Computed values

crystal, space group, method, extinction coefficient κ of the film at a wavelength of 365 nm, thin-film refractive index (n) at λ = 365 nm
HfRuTe, "F-43m, #216", "r2SCAN with the gap of HSE06, with independent particles", 2.28, 4.62
Ti2TaRe3, P-3m1, "r2SCAN, with independent particles", 2.62, 4.08